Computed values

Q: What does r²SCAN+rVV10//rev-vdW-DF2 give for the reaction CH3CH2OH* → CH2CH2OH* + H* on Ir(111) precovered with 1.9 hfac per nm² (1.61 nm² cell, hfac: hexafluoroacetylacetonate) (remark: the same calculation in rev-vdW-DF2 missed its lab check on clean surfaces' barriers; the clean surface's cell may differ in width)?
A: The transition-state energy relative to that on the clean surface, both referenced to the gas phase is -0.35 eV.

Task: estimate the r2SCAN result for an O atom (bonded to 1 In, 1 Ga and 2 Zn; 3.26 Å from the defect) at interstitial H (charge +1; as a hydroxyl; nearest metals Ga at 2.3 Å, In at 2.5 Å, Ga at 2.8 Å, In at 2.9 Å and Zn at 3.0 Å) in amorphous In-Ga-Zn oxide (In:Ga:Zn = 5:1:3) (remark: such values missed their lab check; a learned potential made the glass; includes a lasting rearrangement of the glass).
Answer: ¹⁷O quadrupolar coupling constant C_Q -2.58 MHz and quadrupole asymmetry parameter η 0.79

Task: estimate the rev-vdW-DF2 result for ruthenium on the nitrogen site in freestanding monolayer h-BN (remark: depends on the cell's size; not checked against measurements).
Answer: formation energy when neutral (from hcp Ru and N2 gas) 8.27 eV

Q: What does PBE0-D3(BJ) on r²SCAN+rVV10 geometries give for the reaction Ge-Se + HF → Ge-F + H-Se of one molecule with one Ge-Se bond in amorphous GeSe2 (at one 2.44 Å bond picked for a low transition state, with the attacked Ge bonded to 2 Se, and the leaving Se to 2 Ge at an angle of 94° to the bond) (remark: a learned potential made the glass; the attacked bond doesn't fully break)?
A: The calculated HOMO–LUMO gap of the transition-state cell at Γ is 2.36 eV and the calculated Eg(Γ) of the product cell is 2.51 eV.

Q: What does r2SCAN give for Al replacing Hf in o-HfO2 (Pca21) (net magnetization 2 μB (q = +1), 1 μB (q = 0)) (remark: the same atoms are lower as another defect; one charge would lose its carrier to a band; the host itself traps this carrier about as well; this method missed its lab check)?
A: The ε(0/+1) − Ev is -0.15 eV and the Ec − ε(0/+1) is 5.08 eV.

Task: estimate the r2SCAN result for an O atom (bonded to 4 In at 2.15 to 2.43 Å) in amorphous In-Ga oxide (In:Ga = 3:1) (defect-free, quenched sample 5) (remark: such values missed their lab check; a learned potential made the glass).
Answer: ¹⁷O quadrupolar coupling constant C_Q -3.15 MHz and quadrupole asymmetry parameter η 0.87

Q: What does r2SCAN give for an O atom (bonded to 4 Zn; 2.71 Å from the defect) at an O vacancy holding one H (charge -1; as H on metal; the missing O was bonded to 2 Ga and 2 Zn; nearest metals Zn at 1.3 Å, Ga at 1.9 Å, Ga at 2.4 Å, Zn at 2.5 Å and Zn at 2.9 Å) in amorphous In-Ga-Zn oxide (In:Ga:Zn = 1:1:4) (remark: such values missed their lab check; a learned potential made the glass; metals trap two of the electrons, and in HSE06 such forms are almost never as stable as charge +1)?
A: The ¹⁷O quadrupolar coupling constant C_Q is 2.36 MHz and the quadrupole asymmetry parameter η is 0.60.

Task: estimate the HISS result for a Si dangling-bond site backed by three N and substituted with P, near the interface of Si3N4 on the polar orientations of GaN (GaN(000-1)/a-Si3N4, N face, interface 2, distance 5.1 Å into a-Si3N4) (remark: one site in one model; one charge is only metastable; the same calculation in HSE06 missed its lab check).
Answer: ε(-1/-2) − E_VBM, GaN 4.14 eV